| Compound | Case | Method | Remark | Result |
|---|---|---|---|---|
| baddeleyite-type HfO2 | Au_Hf center, charge -1, atom: O with 1 Au at 1.96 Å and 2 Hf at 2.03 to 2.19 Å, 2.0 Å from the defect | r2SCAN ΔSCF | such values missed their lab check | ΔE_B(O 1s) relative to the same site in the perfect lattice 0.10 eV; ΔE_B(O 1s) relative to the perfect-crystal O site average -0.14 eV; initial-state O 1s binding-energy shift with respect to the corresponding site in the pristine crystal 0.48 eV; screening contribution to the O 1s binding-energy shift with respect to the corresponding site in the pristine crystal -0.38 eV |
| GeH4 adsorbed on bare Ru(0001) | coverage 0.99 per nm², reacted: split into GeH (on Ru) and 3 × H (on Ru), 3 Ge-H bonds opened | r2SCAN+rVV10 | - | nonlocal vdW term of the adsorption energy -0.37 eV |